Compound & Case & Theory & Remark & Result \\
\hline
conversion of adsorbed WO2(C2H5)Cl and adsorbed hydrogen into adsorbed WO2Cl and adsorbed C2H6 on W(110) & - & r2SCAN+rVV10//rev-vdW-DF2 & this method puts whole depositions too far uphill & Δ_rE for separately adsorbed species 0.40 eV \\
AlH* → Al* + H* on Al-terminated Ni2Al3(10-11) & - & r2SCAN+rVV10//rev-vdW-DF2 & this method puts whole depositions too far uphill & Δ_rE for separately adsorbed species -0.19 eV \\
fluorinated (111) facet of bixbyite In2O3 carrying 3.4 F per square nanometre & ligand transfer F* + Zn(CH3)2 → CH3* + ZnF(CH3), which hands CH3 to a top In atom (originally bonded to 3 O and 3 F), 1.78 nm² supercell & rev-vdW-DF2//r2SCAN+rVV10 & not checked against measurements & energy of the separated products relative to the separated reactants 0.76 eV; reaction energy before product desorption, relative to the separated reactants -0.44 eV; energy to desorb the gaseous product 1.20 eV \\
HCHO* dissociation to HCO* + H* on CO/Mo(110) with 12.5 CO species/nm² & supercell area of 1.12 nm² & rev-vdW-DF2 & not checked against measurements & Δ_rE for separately adsorbed species -0.33 eV \\
the reaction ZrF3* → ZrF2* + F* on Al-terminated D023-ZrAl3(110) & - & rev-vdW-DF2 & this method puts whole depositions too far uphill & Δ_rE for separately adsorbed species -0.03 eV \\
decomposition of adsorbed CCHCO to adsorbed CHC and adsorbed CO on the Pt(111) surface & - & optB88-vdW//rev-vdW-DF2 & not checked against measurements & Δ_rE for separately adsorbed species 0.07 eV \\
formation of HI* and Al* from AlI* and H* on the Al-terminated NiAl (100) facet & - & rev-vdW-DF2 & this method puts whole depositions too far uphill & Δ_rE for separately adsorbed species 1.95 eV \\
CH3CH(CH3)NH2* dissociation to CH3CH(CH3)NH* and H* on NiSi(010) with mixed Ni/Si termination (indexed with b < a < c) & - & RPBE//rev-vdW-DF2 & not checked against measurements & Δ_rE for separately adsorbed species -0.13 eV \\